Compound, Symmetry, System, Theory, Remark, Result, experiment
triclinic NbTa₅As₂P₄, P1, -, DFT (PBEsol), -, bulk modulus 206 GPa, -
monoclinic BaSO₃, P2₁/m, -, PET-OMAD-S (machine-learned potential), -, volume 16.1 Å³ per atom, -
tetragonal In₃ZnBa, I-4m2, -, optB86b-vdW, -, calculated band gap 0.00 eV, -
Rb3AuI2, I4/mmm, -, HISS+SOC, -, calculated band gap 3.49 eV, -
orthorhombic Ag₄HfMg, Cmmm, under an applied pressure of 6 GPa, r2SCAN+SOC, -, calculated band gap 0.00 eV, -
InSbTe3, P21/m, -, r2SCAN meta-GGA, -, density 5.903 g/cm³; mean distance to the nearest neighbour 2.932 Å; lattice constant a 7.605 Å; lattice constant b 4.230 Å; lattice constant c 10.97 Å; β of the conventional cell 99.24 °, -
cubic SnCoFe₂, F-43m, -, DFT (PBEsol), -, energy of formation 0.00 eV per atom, -
tetragonal AlCuPt₂, P4/mmm, -, DFT (PBEsol), -, bulk modulus 222 GPa, -
MgZn2S3, P3m1, -0.5% biaxial strain in the (0001) plane, r2SCAN meta-GGA, -, lattice constant a 3.848 Å; lattice constant c 9.536 Å; density 3.411 g/cm³; mean distance to the nearest neighbour 2.345 Å; shortest distance from Mg to its first shell of neighbours 2.394 Å; longest distance from Mg to its first shell of neighbours 2.448 Å, -
orthorhombic Nb₂Hf₂C₃N, Pmmm, -, DFT-LDA, -, volume 11.3 Å³ per atom, -
orthorhombic perovskite GaLaO₃, -, +0.75% (001) biaxial strain, r2SCAN meta-GGA, -, static permittivity 27.7, "unstrained GaLaO3 (distorted perovskite, Pnma): static permittivity = 25"
TiZr2S2Se4, C2/m, "+2.25% biaxial strain in the (010) plane, other dimensions held", HSE06+D3(BJ), -, calculated smallest direct gap 0.970 eV, -
FeIr7, Fm-3m, at 15 GPa, BEEF-vdW, not the ground state, density of states within about 0.2 eV of the Fermi level 0.984 states/eV per atom; spin polarisation near the Fermi level 19.80 %; largest spin moment on one atom 2.944 μB, -
trigonal V₂HfS₄Se₂, P-3m1, -, r2SCAN meta-GGA, -, density of states within about 0.2 eV of the Fermi level 0.346 states/eV per atom; spin polarisation near the Fermi level 85.23 %; largest spin moment on one atom 1.315 μB, -
Zr2GeC, R3m, -, DFT (PBEsol), -, elastic Debye temperature 484.1 K, -
rhombohedral Zr₂HfS₆, R-3, -, DD-r2SCANH, -, calculated band gap 1.93 eV, -
TaAu, P4/mmm, -, DFT (PBEsol), -, energy of formation -0.08 eV per atom, -
tetragonal ZnAg₂Au, P4/mmm, -, HISS, -, lowest optical phonon at the zone centre (negative if imaginary) 86.11 cm⁻¹, -
monoclinic Rh₂Ti, P2/m, -, r2SCAN+rVV10, -, density of states within about 0.4 eV of the Fermi level 0.644 states/eV per atom, -
tetragonal Al₃As₂Sb, I-4m2, under an applied pressure of 2 GPa, DFT (PBEsol), -, calculated smallest direct gap 1.177 eV, -
rhombohedral In₂Al₅As₄Bi₃, R3m, uniaxially strained by -0.8% along [1-100], r2SCAN meta-GGA, -, mean transverse strain 0.213 %, -
rhombohedral InRbO₂, R-3m, -, DFT (PBEsol), without LO-TO splitting, top optical phonon 463 cm⁻¹, -
orthorhombic Ga₂MgO₄, Cmcm, -, DFT-LDA, doubtful: it includes the strain energy of another functional's geometry, energy of formation -2.29 eV per atom, -
rhombohedral SnPb₃STe₃, R3m, +2% axial strain along [0001] at fixed cross-section, HSE06 hybrid DFT, -, lowest optical phonon at the zone centre (negative if imaginary) 27.02 cm⁻¹, -
stannite Cu2CdSnSe4, I-42m, +3% uniaxial strain along [001], HSE06 hybrid DFT, -, calculated band gap 0.71 eV, unstrained Cu2CdSnSe4 (I-42m): band gap = 0.9 eV
hexagonal Mg₃N₂, P6₃/mmc, -, r2SCAN meta-GGA, without LO-TO splitting, top optical phonon 695 cm⁻¹, -
rhombohedral Pb₇S₃Se₄, R3m, -, HSE06 hybrid DFT, -, volume 28.2 Å³ per atom, -
hexagonal Sc₃Si, P6₃/mmc, -, MVS, -, density of states within about 0.2 eV of the Fermi level 1.289 states/eV per atom, -
cubic Pd₂HfMg, Fm-3m, +2% (111) biaxial strain, DFT (PBEsol), without LO-TO splitting, top optical phonon 277 cm⁻¹, -
tetragonal NiV, P4/mmm, -, HISS+SOC, without LO-TO splitting, top optical phonon 311 cm⁻¹, -
orthorhombic Pb₂Sb₂O₇, Imma, -, DFT-LDA, doubtful: it includes the strain energy of another functional's geometry, energy of formation -1.70 eV per atom, -
orthorhombic HgRbCsGeSe₄, I222, -, DFT-LDA, -, volume 29.0 Å³ per atom, -